DFT results

According to rev-vdW-DF2, the reaction Cu(P(CH3)3)(acac)* → Cu(P(CH3)3)* + acac* on Al-terminated θ-CuAl2(001) precovered with 1.6 acac per nm² (1.83 nm² cell, acac: acetylacetonate) (remark: this method missed its lab check on clean surfaces' barriers; the layer rearranges into a higher form than its reference, and a lower one may exist; only an estimate, as no saddle converged; the clean surface's value is doubtful) has an energy of the transition state less that on the clean surface, both relative to the gas of 0.05 eV.
According to optB88-vdW//rev-vdW-DF2, H2* → 2 H* on N-precovered Ir(111) (5.8 N/nm²) (simulation cell of 1.03 nm² in the surface plane) (remark: the same calculation in rev-vdW-DF2 missed its lab check on clean surfaces' barriers; the saddle is mainly another motion than the bond's breaking; the clean surface's value is doubtful) has an energy of the transition state less that on the clean surface, both relative to the gas of -0.05 eV.
At the rev-vdW-DF2 level, AlI3* → AlI2* + I* on Cl-precovered, Al-terminated Al3Ti(110) (10.0 Cl/nm²) (simulation cell of 1.4 nm² in the surface plane) (remark: this method missed its lab check on clean surfaces' barriers; the layer has a lower arrangement that the search missed; the surface itself rearranges; may include a further rebuilding of the surface; it binds differently on the clean surface) shows an energy of the transition state less that on the clean surface, both relative to the gas of 2.91 eV.
At the rev-vdW-DF2 level, SiCl4* ⟶ SiCl3* + Cl* on a 20.2 nm⁻² Rh-precovered, Si-terminated RhSi(011) surface (MnP type, b < a < c) (simulation cell of 1.58 nm² in the surface plane) (remark: this method missed its lab check on clean surfaces' barriers; the saddle is mainly another motion than the bond's breaking; it binds differently on the clean surface) shows an energy of the transition state less that on the clean surface, both relative to the gas of -1.13 eV.
According to r2SCAN+rVV10//rev-vdW-DF2, cleavage of SiH3Cl* into SiH2Cl* + H* on a tetragonal MoSi2(112) slab terminated by Si and pre-covered by 2.4 (CH3)3CN per nm² (simulation cell of 1.65 nm² in the surface plane) (remark: the same calculation in rev-vdW-DF2 missed its lab check on clean surfaces' barriers; the clean surface's cell may differ in width; it binds differently on the clean surface) has an energy of the transition state less that on the clean surface, both relative to the gas of 0.21 eV.
According to optB88-vdW//rev-vdW-DF2, CH3CH(CH3)OH* → CH3CH(CH3)O* + H* on Ru(0001) precovered with 2.9 tmm nm⁻² (1.02 nm² cell, tmm: trimethylenemethane) (remark: the same calculation in rev-vdW-DF2 missed its lab check on clean surfaces' barriers; it binds differently on the clean surface) has an energy of the transition state less that on the clean surface, both relative to the gas of 0.82 eV.
According to RPBE//rev-vdW-DF2, the reaction SiH3N(CH3)2* → SiH2N(CH3)2* + H* on Si-terminated CoSi2(111) precovered with 2.7 Me-amd per nm² (1.49 nm² cell, Me-amd: N,N'-dimethylacetamidinate) (remark: the layer has a lower arrangement that the search missed; the clean surface was searched harder than the layer; it binds differently on the clean surface; the clean surface's cell may differ in width; the clean surface's value is doubtful) has an energy of the transition state less that on the clean surface, both relative to the gas of 1.17 eV.
According to RPBE//rev-vdW-DF2, the reaction Ni(EtCp)2* → Ni(EtCp)* + (EtCp)* on Al/Ni-terminated NiAl(110) precovered with 2.4 (EtCp) per nm² (simulation cell of 1.64 nm² in the surface plane) (remark: the layer rearranges into a higher form than its reference, and a lower one may exist; the search may have missed a lower arrangement of the layer; DFT didn't follow the whole path; the saddle is mainly another motion than the bond's breaking; the clean surface's value is doubtful) has an energy of the transition state less that on the clean surface, both relative to the gas of 3.30 eV.
According to RPBE//rev-vdW-DF2, CH3CH2OH* dissociation to CH3CHOH* and H* on the Mo(110) surface with 2.3 preadsorbed EtCp ligands per nm² (simulation cell of 1.75 nm² in the surface plane) (remark: it binds differently on the clean surface; the clean surface's cell may differ in width) has an energy of the transition state less that on the clean surface, both relative to the gas of 1.31 eV.
At the rev-vdW-DF2 level, the reaction Ni(CH2CHCH2)(Cp)* → Ni(CH2CHCH2)* + (Cp)* on Si-terminated NiSi2(111) precovered with 2.6 N(CH3)2 per nm² (simulation cell of 1.15 nm² in the surface plane) (remark: this method missed its lab check on clean surfaces' barriers; the clean surface's value is doubtful; it binds differently on the clean surface) shows an energy of the transition state less that on the clean surface, both relative to the gas of 0.55 eV.
At the RPBE//rev-vdW-DF2 level, the reaction Rh(EtCp)(cod)* → Rh(EtCp)* + cod* on Rh(111) precovered with 10.2 H per nm² (1.57 nm² cell, cod: 1,5-cyclooctadiene) (remark: DFT didn't follow the whole path; the clean surface's value is doubtful) shows an energy of the transition state less that on the clean surface, both relative to the gas of 0.16 eV.
At the r2SCAN+rVV10//rev-vdW-DF2 level, the surface step SiH3CH3(ads) → CH3(ads) + SiH3(ads) on Co/Si-terminated CoSi(100) with a preadsorbed Cp coverage of 1.9 nm⁻² (simulation cell of 1.56 nm² in the surface plane) (remark: the same calculation in rev-vdW-DF2 missed its lab check on clean surfaces' barriers; the clean surface was searched harder than the layer; the slab's lower magnetic state isn't used; the clean surface's cell may differ in width; the clean surface's value is doubtful) shows an energy of the transition state less that on the clean surface, both relative to the gas of 0.18 eV.
At the rev-vdW-DF2 level, the dissociation of adsorbed Si3H8 into adsorbed SiH3SiH2SiH2 and H on O-covered, Si-terminated tetragonal WSi2(112) (12.9 O nm⁻²) (simulation cell of 1.24 nm² in the surface plane) (remark: this method missed its lab check on clean surfaces' barriers; the surface itself rearranges; may include a further rebuilding of the surface; it binds differently on the clean surface) shows an energy of the transition state less that on the clean surface, both relative to the gas of 0.74 eV.
At the rev-vdW-DF2 level, the reaction Sc(N(CH3)2)3* → Sc(N(CH3)2)2* + N(CH3)2* on Al/Sc-terminated Al3Sc(111) precovered with 6.9 CH3 per nm² (simulation cell of 2.03 nm² in the surface plane) (remark: this method missed its lab check on clean surfaces' barriers; getting through the layer probably has a higher barrier; it binds differently on the clean surface) shows an energy of the transition state less that on the clean surface, both relative to the gas of 1.69 eV.